First-principles data

In$_2$PSb (space group #1)
functional: HSE06 hybrid DFT
computed largest eigenvalue gap in the neighborhood of the Fermi level: 0.438 eV
computed energy of the lowest unoccupied state relative to the highest occupied state: 0.438 eV

SeSr$_6$Te$_5$ (space group #12), Bi$_{Te}$ defect (site 1 of 3), 1 in every 15 substituted
functional: MACE-MPA-0+D3(BJ) (machine-learned potential)
energy of substitution: 2.1 eV

strontium zirconium selenide (space group #62)
functional: SevenNet-l3i5 (machine-learned potential)
formation energy from the elements: -1.6 eV/atom

ZrNb3O6 (space group R-3), Ta substituting for Nb, 1 in 12
functional: HSE06 hybrid DFT
computed largest eigenvalue gap in the neighborhood of the Fermi level: 1.930 eV
computed energy of the lowest unoccupied state relative to the highest occupied state: 1.930 eV